Simulation summary

Crystal, Symmetry, System, Method, Remark, Result
amorphous indium gallium zinc oxide with an atomic ratio of In:Ga:Zn = 1:3:2, -, "In atom (neighbours O at 2.06, 2.09, 2.22, 2.36 and 2.42 Å; nearest metal Zn at 2.93 Å; 2.07 Å from the defect) with the most spin in its sphere at an O vacancy (charge +1; the missing O was bonded to 2 In, 1 Ga and 1 Zn; nearest metals In at 2.1 Å, Zn at 2.2 Å, In at 2.4 Å, Ga at 3.0 Å and Zn at 3.1 Å)", DFT (r2SCAN), a learned potential made the glass; this form is never the stable one in HSE06, Ns↑ − Ns↓ in the atom's PAW sphere 0.079 electrons; p-projected spin density integrated over the atomic PAW sphere 0.046 electrons; d spin density integrated over the atom's PAW sphere 0.008 electrons
homogeneous gas reaction in which MoCl4 and AlI3 swap ligands to yield MoCl3I and AlClI2, -, -, PBE0-D3(BJ)//ωB97X-D3(BJ), not checked against measurements, enthalpy of reaction at 298 K -16.2 kJ/mol
adsorbate-free β-Si3N4(0001), -, "C atom (bonded to 3 H and Al, and to Si of the surface; one of 2 alike) of intact adsorbed AlMe3, coverage 0.67 per nm²", r2SCAN ΔSCF on r2SCAN+rVV10 geometries, "not checked against measurements; the surface is metastable, as it has a lower form; at best metastable, as a reacted form is lower", "C 1s photoelectron binding-energy shift ΔEb, taking C bonded to 3 H and Al in gaseous (CH3)3Al as zero 0.85 eV; initial-state contribution to the C 1s core-level shift relative to C bonded to 3 H and Al in gas-phase AlMe3 2.41 eV; final-state (screening) part of the C 1s shift (relative to C bonded to 3 H and Al in gaseous AlMe3) -1.56 eV"
fivefold site of GaF3(01-12), -, "top Ga atom (originally bonded to 5 F) carrying 1 OCH3 (the surface has 1 F fewer), 2.01 nm² cell", r2SCAN+rVV10, -, Bader charge of the Ga atom 2.18 e; total Bader charge on the ligands -0.58 e; Ga atom outward displacement 0.00 Å; d_min(Ga–surface) 1.83 Å; number of remaining Ga–surface bonds 4
InGaZnO4 (IGZO), "P2/m, #10", "Sn_Ga-V_O pair, with its cations ordered, on the O site with 2 Ga + 2 Zn neighbours at a mean 1.99 Å, net spin 0 μB at charge +3 and 1 μB at charge +2, in a metastable form at charge +3", DFT (r2SCAN), one charge is never the lowest (negative U); the pair isn't bound at some charges; one charge would lose its carrier to a band, configuration coordinate displacement ΔQ for the +3/+2 transition 5.42 amu^½ Å; maximum atomic displacement between charge states +3 and +2 0.40 Å
monoclinic hafnium oxide, -, "Cr_Hf, in its lowest form at each charge", hybrid DFT (HSE06), the supercell may bias an open shell's anisotropy; not checked against measurements, "dΔE_f/dε for (001) in-plane biaxial strain (positive in tension), q = -1, εF = 0 at the VBM 71 meV/%; strain coefficient of the formation energy for uniaxial stress along [100], tension positive, charge state q = -1, EF = VBM -24 meV/%"
0.25 ML O(fcc)/Ir(111)-(2×2), -, "F atom (bonded to Mo; one of 4 alike) of intact adsorbed MoF6, coverage 0.98 per nm²", PBEsol ΔSCF on r2SCAN+rVV10 geometries, "its lab check passed, but had no case like this; partly dissociated, with a bond stretched by over 18%; a bond of the surface opens", "F 1s binding energy (referenced to the Fermi level, calibrated to one measured line) 683.05 eV"
the reaction Ti(N(CH3)2)2Cl2* → Ti(N(CH3)2)Cl2* + N(CH3)2* on Al-terminated Al3Ti(110), -, -, rev-vdW-DF2, this method missed its lab check, "forward barrier Ea,fwd, referenced to the adsorbed reactant 0.66 eV; Ea,app (from the gas-phase reactant) -1.52 eV"
adsorbed layer of SiF on Si-terminated TaSi2(10-12), -, 1.53 nm² cell, r2SCAN+rVV10//rev-vdW-DF2, not checked against measurements; the surface itself rearranges; lies above a mixture of thinner and denser layers in rev-vdW-DF2, "average formation energy per adsorbate at a coverage of 5.9 nm⁻², relative to gas-phase HF, SiH4 and H2 -1.68 eV"
clean (0001) facet of Ru, -, "reaction TiBr4 → TiBr3* + Br*, 1.01 nm² cell, gas at 10 Pa", transition-state theory on r2SCAN+rVV10, this method missed its lab check on sticking probabilities; a higher saddle may lie on the way; other bonds change too, log10 of the backward rate constant (s⁻¹) at 250 °C 9.8
the aqueous cleavage of the Si-Sb bond of SiH2(OH)-SbH2 (a cluster model of antimony-doped silicon) by HF2⁻, -, "3 further explicit waters, etchant at 1 mol/L, associative path", B3LYP-D4/C-PCM, this method missed its lab check; the vibrations don't confirm a saddle, increase in Gibbs energy at 25 °C across the pair of points setting the barrier in ωB97M-V 53.5 kJ/mol
4-atom silver cluster on the (111) surface of silver, -, unreacted with the surface, RPBE, the same calculation in r2SCAN+rVV10 missed its lab check, energy of the heaped or upright form less the flat-lying form 0.20 eV
the gas-phase dissociative electron attachment e⁻ + CuCp(PMe3) → Cu(PMe3)⁻ (as loosely held pieces) + Cp, -, -, r2SCAN-D4//ωB97X-D3(BJ), not checked against measurements, thermodynamic energy threshold E_thr at 0 K 3.30 eV
O⁻ + MoS⁺ ion-pair channel of gas-phase MoOS under electron impact, -, -, B2GP-PLYP-D3(BJ)//ωB97X-D3(BJ), not checked against measurements; spin-contaminated, thermodynamic energy threshold E_thr at 0 K 12.63 eV
amorphous oxide of In and Zn in the atomic ratio 1:3, -, "O atom (bonded to 2 In and 2 Zn; 3.18 Å from the defect) at an O vacancy holding one H (charge +1; as H on metal; the missing O was bonded to 2 In and 2 Zn; nearest metals Zn at 1.8 Å, In at 2.2 Å, In at 2.4 Å, Zn at 2.6 Å and Zn at 3.0 Å)", DFT (r2SCAN), "such values missed their lab check; a learned potential made the glass; the sign means little, as η is near 1", ¹⁷O quadrupole coupling C_Q (eQV_zz/h) -3.05 MHz; ηQ 0.91
gaseous FeCp(CO), -, name: carbonyl(cyclopentadienyl)iron, ωB97M-V without VV10//ωB97X-D3(BJ), -, permanent electric dipole moment 1.07 D
"initially bare Cu(110), after adsorbing 2.8 N per nm²", -, 0.72 nm² cell, r2SCAN+rVV10, -, mean QTAIM (Bader) atomic charge of added N bonded to 4 Cu -1.14 e; ⟨d(N–Cu)⟩ for added N bonded to 4 Cu 1.857 Å
bare Pt(111), -, "tricarbonyl(trimethylenemethane)ruthenium adsorbed on a full inhibitor layer of acetylacetone (enol) (bound by Hacac → C5H7O2* + ½ H2; 2.4 per nm²), less one molecule per cell,, 1.67 nm² cell, gas at 10 Pa", transition-state theory on r2SCAN+rVV10, not checked against measurements; with estimated vibrations, "log10(θ) at adsorption-desorption equilibrium for the intact molecule, 250 °C, reactions ignored 0.0"
substitutional F at the O site in a-InGaZnO with In:Ga:Zn = 1:2:1, -, "at an O site originally bonded to Zn at 1.87 Å, Zn at 1.91 Å, In at 1.99 Å, Fermi level at the conduction band minimum, against ½F2 and ½O2", hybrid DFT (HSE06), a learned potential made the glass; not checked against measurements; one site in one model, formation energy in charge state +1 -0.55 eV
"α-Al2O3(1-102) after hydroxylation, with 4.1 OH/nm² in terminal and 4.1 OH/nm² in bridging positions", -, "Hf atom (in Cl3Hf; bonded to 3 Cl, and to 3 O of the surface) of the adsorbed product of the step O-H* + HfCl4 → O-HfCl3* + HCl, coverage 0.82 per nm²", HSE06 ΔSCF on r2SCAN+rVV10 geometries, "its lab check passed, but had no case like this; its calibration, in a metal, may not carry over; the product may have lower forms; less sure for a transition metal in a compound", "Hf 4f7/2 BE (vs. E_vac of the adsorbate-free surface, one-point calibration to experiment) 22.58 eV"
step in which adsorbed CH2CH and adsorbed O react to give adsorbed CH2C and adsorbed OH on Mo(110), -, -, rev-vdW-DF2, -, "stretched C-H bond length in the TS geometry (bond breaking) 1.56 Å; forming H-O bond distance at the TS 1.24 Å; ν_imag of the transition state (magnitude, slab frozen) 1548 cm-1; q_Bader(ads) at the TS -1.85 e; zero-point energy correction to the forward activation energy -0.12 eV"
"XeF2 on Si0.5Ge0.5(100)-(2×1):Cl, one Cl on every dimer atom", -, "coverage 0.82 per nm², reacted: split into Xe (unbound), F (on Ge and Si) and F (on Si), 2 Xe-F bonds opened", HSE06-D3//r2SCAN+rVV10, not checked against measurements; one random arrangement of the alloy; other products may be lower, reactive adsorption energy E_ads vs. gas-phase adsorbate (more negative = stronger binding) -5.06 eV
loss of F⁻ from CF3I on gas-phase electron attachment to leave neutral CF2I, -, -, r2SCAN-D4//ωB97X-D3(BJ), not checked against measurements, thermodynamic energy threshold E_thr at 0 K 1.69 eV
isolated neutral Cr–Ir atom pair, -, "lowest electronic state found, head-on collision, by centre-of-mass energy", scalar-relativistic LDA, not checked against measurements, distance of closest approach r0 at E = 300 eV 0.847 Å; distance of closest approach r0 at E = 1000 eV 0.639 Å; distance of closest approach r0 at E = 3000 eV 0.4603 Å
SiF2 on clean NiAl(110), -, "coverage 1.08 per nm², intact", r2SCAN+rVV10, -, "deformation energy of the substrate 0.22 eV; deformation energy of the adsorbate 0.00 eV; adsorbate-surface interaction energy E_int at the adsorbed geometry -2.76 eV; E_ads,nl (nonlocal dispersion part of the adsorption energy) -0.22 eV; ZPE change on adsorption 0.06 eV; highest-frequency harmonic mode of the adsorbate 865 cm-1"
clean GaAs(110), -, "Cl atom (bonded to Ga of the surface) of reacted HCl (split into Cl (on Ga) and H (on As)), coverage 0.74 per nm²", PBEsol ΔSCF on r2SCAN+rVV10 geometries, "its lab check passed, but had no case like this; other products may be lower", "Cl 2p3/2 BE (vs. E_vac of the adsorbate-free surface, one-point calibration to experiment) 202.69 eV"
gaseous LuF3, -, name: lutetium trifluoride, ωB97M-V//ωB97X-D3(BJ), -, F 2p character of the vertically ionized orbital 92 %; Lu 4f character of the vertically ionized orbital 7 %; root-mean-square orbital radius r_rms of the electron removed by vertical ionization 2.0 Å
gas-phase dissociation GaMe2(NEt2) → GaMe2 + NEt2, -, -, r2SCAN-D4//ωB97X-D3(BJ), not checked against measurements, "bond strength (BDE, 0 K) 3.13 eV"
bixbyite In2O3, Ia-3, "Ni on In's site, S6-symmetric In site, charge +1, no free-carrier scattering, 1e20 defects/cm³", r2SCAN + T-matrix and Boltzmann transport, this method missed its lab check on dopants that give free carriers; the defect's scattering is probably a little low; the change in the bonds probably reaches beyond the atoms calculated, lattice thermal conductivity (LTC) at T = 200 K 20.6 W/m·K; lattice thermal conductivity (LTC) at T = 400 K 9.16 W/m·K; lattice thermal conductivity (LTC) at T = 600 K 6.14 W/m·K
Rh(CH3C(CH2)CH3)Cl2/RhAl(110) (Al/Rh-terminated), -, -, rev-vdW-DF2, "some starts fell apart, so it may be short-lived", "minimum adsorbate–surface Rh–Al distance 2.47 Å; nearest-neighbour distance from adsorbate Rh to surface Rh 2.95 Å; minimum adsorbate–surface Cl–Al distance 2.50 Å; minimum adsorbate–surface Cl–Rh distance 2.54 Å; r_max(Rh–C), adsorbate-internal bonds 2.50 Å; longest C-C bond length in the adsorbate 1.50 Å"
gas-phase ion-pair formation e⁻ + SnH3(iPr) → SnH2(iPr)⁺ + H⁻ + e⁻, -, -, ωB97M-V//ωB97X-D3(BJ), not checked against measurements, thermodynamic energy threshold E_thr at 0 K 9.34 eV
isolated neutral C–Tl atom pair, -, "lowest electronic state found, classical scattering by the repulsive part of the potential, by centre-of-mass energy", scalar-relativistic LDA, not checked against measurements, momentum-transfer cross section at 100 eV 2.89 Å²; momentum-transfer cross section at 300 eV 1.72 Å²; momentum-transfer cross section at 1000 eV 0.867 Å²; momentum-transfer cross section at 3000 eV 0.402 Å²